Simulation summary

β-Si3N4, starting from the P63 structure by DFT (LDA) -> energy relative to the P63/m phase 0.00 meV/atom